gas-phase dissociative electron attachment e⁻ + Ru(PhEt)(dmbd) → Ru(PhEt)⁻ + dmbd, PhEt: ethylbenzene, dmbd: 2,3-dimethylbutadiene / B2GP-PLYP-D3(BJ)//ωB97X-D3(BJ) (remark: not checked against measurements) / thermochemical threshold at 0 K 3.65 eV
the gas-phase dissociative electron attachment e⁻ + ScO(OH) → Sc(OH) + O⁻ / B2GP-PLYP-D3(BJ)//ωB97X-D3(BJ) (remark: not checked against measurements) / thermochemical threshold at 0 K 5.34 eV
gas-phase dissociative electron attachment e⁻ + AuMe(PF3) → Au(PF3) + CH3⁻ / ωB97M-V//ωB97X-D3(BJ) (remark: not checked against measurements) / thermochemical threshold at 0 K 3.27 eV
gas-phase dissociative ionization e⁻ + BMeCl2 → BMeCl⁺ + Cl + 2 e⁻ / r2SCAN-D4//ωB97X-D3(BJ) (remark: not checked against measurements) / thermochemical threshold at 0 K 11.87 eV
gas-phase dissociative electron attachment e⁻ + BEtCl → BCl⁻ + C2H5 / r2SCAN-D4//ωB97X-D3(BJ) (remark: not checked against measurements) / thermochemical threshold at 0 K 2.61 eV
ionizing electron–Mo(CO)3(NH3) collision producing Mo(CO)2(NH3) + CO⁺ + 2e in the gas phase / B2GP-PLYP-D3(BJ)//ωB97X-D3(BJ) (remark: not checked against measurements; a ground state's spin is unsure) / thermochemical threshold at 0 K 16.71 eV
the gas-phase dissociative electron attachment e⁻ + Ta(tBu)Cl4 → TaCl4 + tBu⁻ / r2SCAN-D4//ωB97X-D3(BJ) (remark: not checked against measurements) / thermochemical threshold at 0 K 1.96 eV
ionizing electron–Cr(CO)2 collision producing Cr(CO) + CO⁺ + 2e in the gas phase / ωB97M-V//ωB97X-D3(BJ) (remark: not checked against measurements; spin-contaminated) / thermochemical threshold at 0 K 14.66 eV
gas-phase ion-pair formation e⁻ + SiF(NMe2) → Si(NMe2)⁺ + F⁻ + e⁻ / B2GP-PLYP-D3(BJ)//ωB97X-D3(BJ) (remark: not checked against measurements) / thermochemical threshold at 0 K 9.27 eV
gas-phase dissociative ionization e⁻ + SiCl2(SMe2) → SiCl2 + Me2S⁺ + 2 e⁻ / PBE0-D3(BJ)//ωB97X-D3(BJ) (remark: not checked against measurements) / thermochemical threshold at 0 K 9.32 eV
the gas-phase dissociative electron attachment e⁻ + nBuNH2 → nPr + CH2NH2⁻, parent molecule: butylamine / CCSD(T)//ωB97X-D3(BJ) (remark: not checked against measurements) / thermochemical threshold at 0 K 3.96 eV
the gas-phase dissociative ionization e⁻ + SeOBr2 → SeOBr + Br⁺ + 2 e⁻ / B2GP-PLYP-D3(BJ)//ωB97X-D3(BJ) (remark: not checked against measurements) / thermochemical threshold at 0 K 13.37 eV
gas-phase ion-pair formation e⁻ + ZnCl(iPr-amd) → ZnCl⁻ + iPr-amd⁺ (rearranged) + e⁻, iPr-amd: N,N'-diisopropylacetamidinato / B2GP-PLYP-D3(BJ)//ωB97X-D3(BJ) (remark: not checked against measurements) / thermochemical threshold at 0 K 7.23 eV
gas-phase ion-pair formation e⁻ + SiCl(OMe) → Si(OMe)⁺ + Cl⁻ + e⁻ / ωB97M-V//ωB97X-D3(BJ) (remark: not checked against measurements) / thermochemical threshold at 0 K 7.19 eV
the gas-phase dissociative ionization e⁻ + CF2BrCF2Br → CF2BrCFBr + F⁺ + 2 e⁻, parent molecule: 1,2-dibromotetrafluoroethane / ωB97M-V//ωB97X-D3(BJ) / thermochemical threshold at 0 K 22.35 eV
electron-induced loss of a singly charged oxygen cation from gas-phase PtOBr leaving neutral PtBr and 2 free electrons / CCSD(T)//ωB97X-D3(BJ) (remark: not checked against measurements; a large triples correction; a ground state's spin is unsure) / thermochemical threshold at 0 K 17.49 eV
the gas-phase ion-pair formation e⁻ + HfCp2Br2 → HfCpBr2⁺ + Cp⁻ + e⁻ / ωB97M-V//ωB97X-D3(BJ) (remark: not checked against measurements) / thermochemical threshold at 0 K 8.93 eV
gas-phase dissociative ionization e⁻ + InMe2(OSiMe3) → InMe(OSiMe3) + CH3⁺ + 2 e⁻ / r2SCAN-D4//ωB97X-D3(BJ) (remark: not checked against measurements) / thermochemical threshold at 0 K 12.49 eV
gas-phase ion-pair formation e⁻ + TaCl5(PMe3) → TaCl4(PMe3)⁺ + Cl⁻ + e⁻ / PBE0-D3(BJ)//ωB97X-D3(BJ) (remark: not checked against measurements) / thermochemical threshold at 0 K 6.57 eV
reaction VO(OH)3(g) + e⁻ → VO(OH)2⁺(g) + OH⁻(g) + e⁻ / B2GP-PLYP-D3(BJ)//ωB97X-D3(BJ) (remark: not checked against measurements) / thermochemical threshold at 0 K 10.92 eV
the gas-phase dissociative ionization e⁻ + (CF3CO)2O → CF3C(O)OC(O)CF2 + F⁺ + 2 e⁻, parent molecule: trifluoroacetic anhydride / ωB97M-V//ωB97X-D3(BJ) / thermochemical threshold at 0 K 22.30 eV
the gas-phase dissociative electron attachment e⁻ + GeH2Cl2 → GeHCl2⁻ + H / ωB97M-V//ωB97X-D3(BJ) (remark: not checked against measurements) / thermochemical threshold at 0 K 0.33 eV
gas-phase dissociative electron attachment e⁻ + SiBr(NMe2)2 → Si(NMe2)2 + Br⁻ / B2GP-PLYP-D3(BJ)//ωB97X-D3(BJ) (remark: not checked against measurements) / thermochemical threshold at 0 K -0.99 eV
gas-phase ion-pair formation e⁻ + MoCp(OH) → Mo(OH)⁺ + Cp⁻ + e⁻ / r2SCAN-D4//ωB97X-D3(BJ) (remark: not checked against measurements) / thermochemical threshold at 0 K 9.85 eV